CsTiCl3 (P63/mmc): theory against experiment

Formation energy: calculated: PBE -1.727 eV/atom; r2SCAN+rVV10 -2.146 eV/atom; r2SCAN+U+rVV10 -2.11 eV/atom; PET-OMat-S (machine-learned potential) -1.872 eV/atom; r2SCAN -2.077 eV/atom | measured: -245.7 kcal/mol, or -2.131 eV/atom (formation enthalpy)